Simulation summary

crystal & case & theory & m(SiBr) within the atomic spheres at t = 82.49 fs [μ_B] & m(SiBr) within the atomic spheres at t = 95.69 fs [μ_B] \\
\hline
H/Si(111) (initially one H atop each surface Si) with 5.2 × 10¹⁴ cm⁻² of the H replaced by Br & recoil ejection of SiBr from the surface, individual trajectory after a 16.42 eV surface-normal kick toward the vacuum on SiBr as a whole, linked to the slab by 3 Si–Si bonds, its Si located 2.23 Å below the uppermost atom, 1.15 nm² cell at 0 K & r2SCAN molecular dynamics & 0.09 & 0.02 \\